The etch step (*O)SiF3 + HF(g) + HF(g) → *OH + HF(g) + SiF4(g) (HF breaking the last Si-O back bond, with a second HF as the proton's relay; once the site has reacted with 2 HF) on α-cristobalite SiO2(101) surface with 4.9 NH2 groups per nm² (1.63 nm² cell) was studied in HSE06-D3(BJ)//r2SCAN+rVV10 with a ωB97M-V cluster correction (remark: r2SCAN+rVV10 missed its lab check on barriers; a higher saddle may lie on the way; a lower path may exist; a proton is already shared or passed in the adsorbed state; other bonds change too; the surface is metastable, as it has a lower form), where its activation barrier (from the adsorbed state) equals 1.91 eV.

Within RPBE//r2SCAN+rVV10, the etch step (*Ge)GeCl3 + HCl(g) → *GeH + GeCl4(g) (HCl breaking the last Ge-Ge back bond) on H-Ge(111) surface with each top Ge atom singly terminated (1.25 nm² cell) (remark: r2SCAN+rVV10 missed its lab check on barriers) is found to have an activation barrier (from the adsorbed state) of 2.30 eV, a transition-state energy (relative to the separated reactants) of 2.34 eV, a reverse barrier (from the adsorbed products) of 2.28 eV and an overall barrier (largest rise from any state to a later one, desorption included) of 2.34 eV.

Within r2SCAN+rVV10, the reaction Sn(NMe2)4 → Sn(NMe2)3* + NMe2* (dissociative adsorption) on bare Si(100), with buckled dimers (p(2×2)) (1.18 nm² cell) (remark: this method missed its lab check on barriers; a lower path may exist; no saddle was found; the barrier from the intact adsorbed state is unknown) is found to have an activation barrier (from the start of the path) of 0.00 eV.